DFT results

alpha-Al2O3, vacancy–H complex (V_O–H_i), charge state -3 by r²SCAN (remark: such values missed their lab check, which had only other elements) => Al 2p binding energy shift relative to defect-free bulk in the initial-state approximation (single atom 1.3 Å from the defect centre) -3.18 eV, Al 2p binding energy shift relative to defect-free bulk in the initial-state approximation (single atom 1.7 Å from the defect centre) -1.60 eV, Al 2p binding energy shift relative to defect-free bulk in the initial-state approximation (single atom 2.1 Å from the defect centre) -2.24 eV, Al 2p binding energy shift relative to defect-free bulk in the initial-state approximation (single atom 2.3 Å from the defect centre) -1.47 eV, Al 2p binding energy shift relative to defect-free bulk in the initial-state approximation (single atom 3.0 Å from the defect centre) -1.11 eV, initial-state Al 2p core-level binding-energy shift relative to the perfect crystal (single atom 3.1 Å from the defect center, lower value of the 2 inequivalent sites at that distance) -1.32 eV
wurtzite AlN (P6_3mc), B–N complex (B_Al–N_i), charge state -1 by r²SCAN (remark: such values missed their lab check, which had only other elements) => Al 2p binding energy shift relative to defect-free bulk in the initial-state approximation (single atom 2.3 Å from the defect centre) -0.45 eV, Al 2p core-electron binding energy shift ΔCEBE referenced to defect-free bulk (initial-state model, mean of 2 atoms at a distance of 2.7 Å from the defect centre) -0.59 eV, Al 2p core-electron binding energy shift ΔCEBE referenced to defect-free bulk (initial-state model, mean of 2 atoms at a distance of 3.1 Å from the defect centre) -0.69 eV, Al 2p binding energy shift relative to defect-free bulk in the initial-state approximation (single atom 3.2 Å from the defect centre) -0.72 eV, Al 2p core-electron binding energy shift ΔCEBE referenced to defect-free bulk (initial-state model, mean of 2 atoms at a distance of 3.6 Å from the defect centre) -0.45 eV